| Crystal | System | Functional | Remark | Result |
|---|---|---|---|---|
| Cu substitution for W at the (103)[010] symmetric tilt GB in C11b-type WSi2 | preferred segregation site, areal solute density 1/1.00 nm⁻² | r²SCAN | - | d_min(Cu-Si) at the Cu solute 2.42 Å; d_min(Cu-W) at the Cu solute 2.96 Å; QTAIM charge of the Cu solute -0.04 e; volume of the Voronoi polyhedron around the Cu solute 13.5 Å3 |
| N_O in a-InGaZnO4 (cooling rate 3 K/ps) | O site, first coordination shell in the undefected structure: 3 In at 2.06, 2.09, 2.10 Å | HSE06 | a learned potential made the glass; not checked against measurements, and a related check on crystals missed; a single hole may be bound too weakly; one site in one model | effective correlation energy U 0.79 eV |
| decomposition SiH2I* → SiHI* + H* over Ni-terminated δ-Ni2Si(100), indexed with b < a < c | - | rev-vdW-DF2 | - | Si-H bond length in the transition state (breaking bond) 2.77 Å; rigid-slab imaginary frequency at the first-order saddle point, given as a positive number 300 cm-1; total net Bader charge of the adsorbed species in the TS geometry 0.06 e; ΔZPE‡ (forward) -0.08 eV |
| low quartz (O2Si) | P_O center, charge 0, spin 1/2, about C1 symmetry, nucleus: O with 2 Si at 1.61 to 1.62 Å, 3.35 Å from the atom with the most spin | HSE06 | - | ¹⁷O Fermi contact term -9.36 MHz; A_dip(¹⁷O) (A∥ = A_iso + 2A_dip) -1.63 MHz; oxygen-17 quadrupole coupling constant (QCC) -5.45 MHz; η_Q 0.25; N↑ − N↓ in the atom's Voronoi cell 0.021 electrons; s-orbital spin population in the atom's PAW sphere 0.001 electrons |
| gas-phase electron-impact dissociative ionization e + FeCl3 → FeCl2⁺ + Cl + 2e | - | CCSD(T)//ωB97X-D3(BJ) | not checked against measurements | thermochemical threshold at 0 K 12.54 eV |
| amorphous In-Ga-Zn oxide (In:Ga:Zn = 3:1:2) | O atom (bonded to 3 In and 1 Zn; 2.16 Å from the defect) at interstitial H (charge +1; as a hydroxyl; nearest metals Zn at 2.3 Å, Zn at 2.5 Å, Zn at 2.5 Å, In at 2.6 Å and In at 2.7 Å) | HSE06 on r2SCAN geometries | such values missed their lab check; a learned potential made the glass; the sign means little, as η is near 1 | C_Q(¹⁷O) -2.84 MHz |
| aqueous-phase scission of the silicon–germanium bond in Si(GeH3)(OH)2-GeH3 (a molecular model for SiGe) by HF | 1 M etchant, 3 more waters treated explicitly, associative channel | ωB97M-V/C-PCM//B3LYP-D4 | this method missed its lab check; ωB97M-V's barriers for Ge and SiGe are far above those from measured etch rates | largest free energy barrier at 25 °C measured from the reactants or any preceding minimum 61.8 kJ/mol; log10(k_Eyring/s⁻¹) per bond at 25 °C with 1 mol/L etchant 2.0 |
| clean (110) surface of tungsten | reaction Mo(C6H6)2 → C12H11Mo* + H* (by C-H scission) at a full inhibitor layer of acetic acid (bound by AcOH → C2H3O2* + ½ H2; 7.4 per nm²), less one molecule per cell,, in-plane cell area 1.48 nm², pressure of the gas 10 Pa | transition-state theory on rev-vdW-DF2//r2SCAN+rVV10 | not checked against measurements; a higher saddle may lie on the way; a lower path may exist; a product has no bond to the surface, and might desorb; a spectator ligand has slipped on or left its metal; a structure isn't fully relaxed; with estimated vibrations | log10 of net reaction events per site per second at 150 °C, disregarding competing reactions -47.8; log10 of net reaction events per site per second at 250 °C, disregarding competing reactions -38.8; log10 of net reaction events per site per second at 350 °C, disregarding competing reactions -32.6 |